Computed values

| Crystal | Space group | measured | Functional | Remark | Formation energy [eV per atom] |
|---|---|---|---|---|---|
| TeSe | F-43m | - | revTPSS | doubtful: it includes the strain energy of another functional's geometry | 0.54 |
| wurtzite HgS | - | HgS (α (cinnabar), P3121): formation enthalpy -58.2 kJ/mol, or -0.302 eV/atom (298 K) | rev-vdW-DF2 | - | -0.17 |